DFT results

NbPS (No. 71) by DFT-r2SCAN => magnetic moment per atom 0.00 μ_B/atom
BaAcMgTaO6 (No. 82) by DFT-r2SCAN => magnetic moment per atom 0.00 μ_B/atom
CuCoMnF6 (No. 102) by r²SCAN+U => magnetic moment per atom 0.00 μ_B/atom
Sr3Mn3W2O12 (C2) by DFT-r2SCAN => magnetic moment per atom 0.00 μ_B/atom